First-principles data

* amorphous form of InGaZnO4, Ga atom (neighbours O at 1.82, 1.86 and 1.89 Å; nearest metal Ga at 3.19 Å; 1.73 Å from the defect) with the most spin in its sphere at an O vacancy (charge +1; the missing O was bonded to 1 In, 1 Ga and 1 Zn; nearest metals Ga at 1.7 Å, Zn at 2.1 Å, In at 2.4 Å, Zn at 3.0 Å and Ga at 3.5 Å): HSE06 on r2SCAN geometries (remark: not checked against measurements; a learned potential made the glass; this method's Ga and In couplings were 30 to 70% too small in two measured radicals; the isotropic part lacks core polarization; this form is never the stable one in HSE06) Fermi contact term of the ⁶⁹Ga nucleus 2130 MHz, principal value of A(⁶⁹Ga) with the smallest magnitude 2055 MHz, principal ⁶⁹Ga HFCC (middle in magnitude) 2055 MHz, ⁶⁹Ga hyperfine tensor eigenvalue of greatest magnitude 2281 MHz
* amorphous Ga2O3, Ga atom (neighbours O at 1.88, 1.89, 1.95, 1.95 and 2.07 Å; nearest metal Ga at 2.84 Å; 4.44 Å from the defect) at an O vacancy holding one H (charge 0; as H on metal; the missing O was bonded to 3 Ga; nearest metals Ga at 1.9 Å, Ga at 2.0 Å, Ga at 3.0 Å, Ga at 3.0 Å and Ga at 3.0 Å): LAK on r2SCAN geometries (remark: not checked against measurements; a learned potential made the glass; the isotropic part lacks core polarization; this form is never the stable one in HSE06) Fermi contact term of the ⁶⁹Ga nucleus 87.0 MHz, principal value of A(⁶⁹Ga) with the smallest magnitude 84.0 MHz, principal ⁶⁹Ga HFCC (middle in magnitude) 85.0 MHz, ⁶⁹Ga hyperfine tensor eigenvalue of greatest magnitude 91.0 MHz